Simulation summary

Within DFT-LDA, Ni4BiSn2Sb (I4/mmm) (remark: doubtful: it includes the strain energy of another functional's geometry) is found to have an E_f of 0.23 eV per atom.